Computed values

Mg3Lu, (111)-oriented film, about 10 Å thick, with Li for the outermost Lu / LDA / mean density of states in a window of roughly ±0.2 eV centred on E_F 0.690 states/eV per atom
RhCo2(10-10) slab in P-3m1, No. 164, 9.0 Å film / GGA-PBEsol / mean density of states in a window of roughly ±0.2 eV centred on E_F 1.328 states/eV per atom / spin polarization around the Fermi energy -46.48 % / maximum local spin moment 1.971 μ_B
TeSe in P4/mmm, No. 123 / SCAN / mean density of states in a window of roughly ±0.2 eV centred on E_F 0.593 states/eV per atom
Fe3Sn in P63/mmc, (0001) surface, 6.4 Å film / GGA-PBEsol (remark: doubtful) / mean density of states in a window of roughly ±0.2 eV centred on E_F 0.624 states/eV per atom / spin polarization around the Fermi energy -17.08 %